[PBE0-D3(BJ)//ωB97X-D3(BJ)] gaseous P(vinyl)3, name: trivinylphosphine (remark: not checked against measurements): ionization energy without geometry relaxation = 8.06 eV, IE_ad = 7.36 eV